## a Ga vacancy with added 2 H near the interface of amorphous SiO2 on amorphous InGaZnO4, 2.6 Å into the amorphous InGaZnO4 from interface 1
DFT-HSE06 results
remark: one site in one model; a metastable level; the glass itself may hold the carrier; includes a wider rearrangement of the stack; this method missed its lab check
ε(+1/0) − E_VBM, a-InGaZnO4: 2.44 eV
ε(0/-1) − E_VBM, a-InGaZnO4: 0.19 eV

## an O vacancy with 2 N in place of 2 O beside it near the interface of amorphous Al2O3 on amorphous InGaZnO4, 2.4 Å into the amorphous InGaZnO4 from interface 1
DFT-HSE06 results
remark: one site in one model; the glass itself may hold the carrier; a nearby site is lower; a lower state of another sort isn't counted; the defect moves or rebonds away from this site; includes a wider rearrangement of the stack; this method missed its lab check
ε(+4/+3) − E_VBM, a-InGaZnO4: 2.26 eV
ε(+4/0) − E_VBM, a-InGaZnO4: 2.32 eV
ε(+3/0) − E_VBM, a-InGaZnO4: 2.33 eV